First-principles data

BaPt2 in Fd-3m, (111) surface; DFT (r2SCAN); energy of hydrogen adsorption with the regularized-restored SCAN (r²SCAN) functional -1.384 eV; r²SCAN adsorption energy of CO -3.00 eV; difference in adsorption energy (H minus CO) at the r2SCAN level 1.62 eV
LaNiSn2 in Cmcm, (131) surface; DFT (r2SCAN); energy of hydrogen adsorption with the regularized-restored SCAN (r²SCAN) functional -0.191 eV; r²SCAN adsorption energy of CO -1.71 eV; difference in adsorption energy (H minus CO) at the r2SCAN level 1.52 eV
HfFeSi in Pnma, (101) surface, slab: large; DFT (r2SCAN); energy of hydrogen adsorption with the regularized-restored SCAN (r²SCAN) functional -1.299 eV
Ti15Mo in P-6m2, (0001) surface, slab: large; DFT (r2SCAN); energy of hydrogen adsorption with the regularized-restored SCAN (r²SCAN) functional -1.45 eV; r²SCAN adsorption energy of OH -3.238 eV; difference in adsorption energy (H minus OH) at the r2SCAN level 1.78 eV
Zr3C in R-3m, (0001) surface; DFT (r2SCAN); energy of hydrogen adsorption with the regularized-restored SCAN (r²SCAN) functional -1.50 eV
Mn11Ge8 in Pnma, (100) surface; DFT (r2SCAN); energy of hydrogen adsorption with the regularized-restored SCAN (r²SCAN) functional -0.58 eV; energy of chlorine adsorption with the regularized-restored SCAN (r²SCAN) functional -1.77 eV; r2SCAN adsorption energy of H relative to that of Cl 1.19 eV
MnPdGe in P-62m, (10-11) surface; DFT (r2SCAN); energy of hydrogen adsorption with the regularized-restored SCAN (r²SCAN) functional -0.26 eV
LaZrPt in Pnma, (101) surface, slab: large; DFT (r2SCAN); energy of hydrogen adsorption with the regularized-restored SCAN (r²SCAN) functional -1.23 eV; r²SCAN adsorption energy of CO -3.012 eV; difference in adsorption energy (H minus CO) at the r2SCAN level 1.79 eV
GdNiIn in P-62m, (11-21) surface; DFT (r2SCAN); energy of hydrogen adsorption with the regularized-restored SCAN (r²SCAN) functional -0.85 eV; energy of oxygen adsorption with the regularized-restored SCAN (r²SCAN) functional -2.10 eV; r2SCAN adsorption energy of H relative to that of O 1.25 eV
Hf8C4N3 in C2/m; DFT (r2SCAN); energy of hydrogen adsorption with the regularized-restored SCAN (r²SCAN) functional -0.716 eV
Mn3Fe2Ge3 in P63/mcm, (0001) surface; DFT (r2SCAN); energy of hydrogen adsorption with the regularized-restored SCAN (r²SCAN) functional -0.491 eV; r²SCAN adsorption energy of CO -1.46 eV; difference in adsorption energy (H minus CO) at the r2SCAN level 0.96 eV
AgAu5 in C2/m, slab: large; DFT (r2SCAN); energy of hydrogen adsorption with the regularized-restored SCAN (r²SCAN) functional 0.01 eV; r²SCAN adsorption energy of OOH 4.186 eV; difference in adsorption energy (H minus OOH) at the r2SCAN level -4.17 eV